Calculated properties

* ZnGeSe<sub>3</sub> in C222<sub>1</sub>: r2SCAN+rVV10 volume 24.7 Å³/atom
* Bi<sub>4</sub>Pt<sub>4</sub>O<sub>13</sub> in F-43m, (110) surface plane: r2SCAN meta-GGA surface energy 0.89 J/m2
* CaY3Te4 in Pm-3m: r2SCAN+rVV10 net moment 0.00 μB/atom
* MgGeAs2 in I-42d: r2SCAN meta-GGA bulk modulus 60 GPa
* Ba2SrAg3Cu3Si3Te12 in P1: HSE06 hybrid DFT calculated least direct gap 1.99 eV
* HfV3O8 in Pc: r2SCAN+U highest zone-centre line's slope with pressure 2.07 cm⁻¹ per GPa, highest zone-centre line's Grüneisen parameter 0.47, highest Raman-active line's slope with pressure 2.07 cm⁻¹ per GPa, bulk modulus under hydrostatic pressure 190 GPa, highest vibration at Γ, without the longitudinal shift 832 cm⁻¹
* GeSi2As in P-3m1: HSE06 hybrid DFT calculated band gap 0.77 eV
* Cu<sub>32</sub>OTe<sub>24</sub> in Cm: r2SCAN meta-GGA energy of formation -0.06 eV/atom